First-principles data

orthorhombic CoNi₂Zn [Cmmm, No. 65] | r2SCAN | N(EF): 0.66 per eV per atom
MgIn3Sn [P21/c] | r2SCAN | indium 5s density of states at the Fermi energy per eV per indium atom: 0.11 | indium 5p density of states at the Fermi energy per eV per indium atom: 0.33 | tin 5s density of states at the Fermi energy per eV per tin atom: 0.087 | tin 5p density of states at the Fermi energy per eV per tin atom: 0.41
trigonal La₂AgGa₃ [P3m1, No. 156] | r2SCAN | ε2^inter(0.5 eV): 29 | ε2^inter(0.75 eV): 40 | ε2^inter(1 eV): 37 | ε2^inter(1.25 eV): 37 | ε2^inter(1.5 eV): 28 | ε2^inter(2 eV): 24
ScHf4Zr4 [I4/mmm] | r2SCAN | enthalpy of formation: 0.07 eV/atom
orthorhombic Ca₃NiSn₄ [Pmmn, No. 59] | r2SCAN | Ni 3d PDOS per atom integrated over occupied states: 9.0 | EF-referenced center of mass of the occupied Ni 3d partial DOS: -1.63 eV | Sn 5s PDOS per atom integrated over occupied states: 1.6 | EF-referenced center of mass of the occupied Sn 5s partial DOS: -7.38 eV | Sn 5p PDOS per atom integrated over occupied states: 3.2 | EF-referenced center of mass of the occupied Sn 5p partial DOS: -2.66 eV
trigonal Nb₃GaCN [P3̄m1, No. 164] | r2SCAN | ρλ along the worst axis: 51.2 ×10⁻¹⁶ Ω m²
tetragonal Sc₄TiPd₅ [P4/mmm, No. 123] | r2SCAN | mean net atomic charge of Sc from Bader analysis: 1.59 e | mean net atomic charge of Ti from Bader analysis: 1.40 e | mean net atomic charge of Pd from Bader analysis: -1.55 e
cubic Fr₃FeF₆ [Fm3̄m, No. 225] | r²SCAN+U | shortest Fe–F bond length: 1.95 Å | shortest Fr–F bond length: 2.87 Å